Computed values

r2SCAN predicts that rhombohedral Au2Hf3Zr4N6 (R-3m) has a signed distance to the hull of all other phases (positive above) of 77 meV atom⁻¹, a cohesive energy (E_coh) of 6.79 eV/atom and a density of states at the Fermi energy of 0.24 per eV per atom.

r2SCAN+U gives triclinic Mn2InSbO6 (P1) (elements: metals) a minimum site-exchange energy of two unlike atoms of 0.03 eV.

r2SCAN gives monoclinic Rb2HfO2(O2) (C2/c) a mean atomic volume of 18 Å³ per atom.

r2SCAN predicts that trigonal Hf4Zr2Sn3N4 (P3m1) has a net spin moment of 0.0 Bohr magnetons per atom.

r2SCAN predicts that rhombohedral NaScTe2 (R-3m) has a mean atomic volume of 29 Å³ per atom.

r2SCAN predicts that Zr3NiN (Cmcm) has a calculated bandgap energy of 0.0 eV.

r2SCAN gives orthorhombic Si2BC2P (Cmc21) an ion-clamped dielectric constant (r²SCAN) of 7.87.

r2SCAN+U predicts that Ni4AlCrTi9O25 (P21) (remark: the magnetic order is undecided) has a net spin moment of 0.0 Bohr magnetons per atom.

r2SCAN+rVV10 gives tetragonal Zr2NbTe2 (I4/mmm) (spin-restricted) a calculated bandgap energy of 0.0 eV.

r2SCAN gives rhombohedral ScZrBi2 (01-18) (R-3m) an adsorption energy of intact NH3 (r²SCAN) of -1.36 eV.

r2SCAN gives Ti2Mn3Ge (P63/mmc) (remark: the magnetic order is undecided) a net spin moment of 0.2 Bohr magnetons per atom.

HSE06 gives orthorhombic Mg2TiO4 (Pnma) a net spin moment of 0.0 Bohr magnetons per atom.

PBEsol predicts that LiLaNi (Pnma) has a bulk modulus of 47 GPa.

r2SCAN predicts that La2CoAlO6 (R-3) has a mean atomic volume of 11 Å³ per atom.

r2SCAN gives trigonal Ga2V4O9 (P-3c1) (remark: the magnetic order is undecided) a largest local moment of 1.46 μB and a magnetization of 0.00 T.

r2SCAN predicts that a neutral missing cadmium atom in triclinic Cs4Cd6S9 (P1) (Cd-rich chemical potentials) has a formation enthalpy of 1.9 eV.